Calculated properties

[EAM (force field)] TaPt [P4/nmm] (remark: doubtful: it relaxed to a cell whose proportions differ from the given one's by over 8%): lowest optical phonon at the zone centre (negative if imaginary) = 91.36 cm⁻¹
[EAM (force field)] Ti₂Ni [I4/mmm]: lowest optical phonon at the zone centre (negative if imaginary) = 212.0 cm⁻¹
[MACE-MPA-0 (machine-learned potential)] ordered Mg₀.₂₅Cd₀.₂₅Zn₀.₅Te [R3m]: lowest optical phonon at the zone centre (negative if imaginary) = 25.79 cm⁻¹
[GGA-PBEsol] Li₆S₂Se [I4/mmm], (001) in-plane biaxial strain of -0.75%: lowest optical phonon at the zone centre (negative if imaginary) = 118.8 cm⁻¹, mean electronic relative permittivity = 4.129, long-wavelength refractive index (mean over directions) = 2.032, birefringence (extraordinary less ordinary index) = 0.003
[PET-OMat-S (machine-learned potential)] ordered CsK₀.₅Rb₀.₅PtC₂ [Cm], (010) in-plane biaxial strain of -2%: lowest optical phonon at the zone centre (negative if imaginary) = 10.47 cm⁻¹
[r²SCAN] ordered Ga₀.₂₅In₀.₇₅As₀.₇₅Sb₀.₂₅ [P3m1]: lowest optical phonon at the zone centre (negative if imaginary) = 30.62 cm⁻¹
[GGA-PBEsol] Hg2InAlBr4 [P1], on the lattice of Hg2InAlCl4: lowest optical phonon at the zone centre (negative if imaginary) = 14.71 cm⁻¹
[PET-OMAD-S (machine-learned potential)] Ag₂GeS₃ [Cc], (010) in-plane biaxial strain of -1%: lowest optical phonon at the zone centre (negative if imaginary) = 19.88 cm⁻¹